Calculated properties

When C7H9BrClNO4 (space group P-1) is calculated with r2SCAN+rVV10, the stiffness matrix element C45 is -1.5 GPa, the stiffness matrix element C46 is -0.5 GPa and the stiffness matrix element C56 is 1.1 GPa.

We ran DFT-r2SCAN on As4CoRu (space group P2/m) and found that its stiffness matrix element C11 is 309 GPa, its stiffness matrix element C12 is 111 GPa, its stiffness matrix element C13 is 79.3 GPa, its stiffness matrix element C22 is 223 GPa, its stiffness matrix element C23 is 47.3 GPa and its stiffness matrix element C33 is 364 GPa.

When AgIn8Pt6 (space group R-3) is calculated with DFT-r2SCAN, the stiffness matrix element C11 is 171 GPa, the stiffness matrix element C12 is 101 GPa, the stiffness matrix element C13 is 92.0 GPa, the stiffness matrix element C33 is 212 GPa, the stiffness matrix element C44 is 44.9 GPa and the stiffness matrix element C14 is -0.3 GPa.

When C6H5O7PSSn2 (space group P-1) is calculated with r2SCAN+rVV10, the stiffness matrix element C45 is 8.0 GPa, the stiffness matrix element C46 is -1.2 GPa and the stiffness matrix element C56 is -0.5 GPa.

We ran DFT-r2SCAN on NbMo5 (space group C2/m) and found that its stiffness matrix element C46 is 0.0 GPa.

We ran r2SCAN+rVV10 on AuLaSe (space group P4/nmm) and found that its stiffness matrix element C11 is 105 GPa, its stiffness matrix element C12 is 59.6 GPa, its stiffness matrix element C13 is 61.3 GPa, its stiffness matrix element C33 is 115 GPa, its stiffness matrix element C44 is 11.1 GPa and its stiffness matrix element C66 is 38.4 GPa.

We ran r2SCAN+rVV10 on C9H10O4 (space group P1) and found that its stiffness matrix element C11 is 22.9 GPa, its stiffness matrix element C12 is 12.3 GPa, its stiffness matrix element C13 is 27.3 GPa, its stiffness matrix element C22 is 25.8 GPa, its stiffness matrix element C23 is 11.9 GPa and its stiffness matrix element C33 is 50.6 GPa.

When FeTiF6 (space group P-1) is calculated with r2SCAN+U, the stiffness matrix element C44 is 39.7 GPa, the stiffness matrix element C55 is 37.4 GPa, the stiffness matrix element C66 is 24.4 GPa, the stiffness matrix element C14 is 21.5 GPa, the stiffness matrix element C15 is -6.4 GPa and the stiffness matrix element C16 is -4.5 GPa.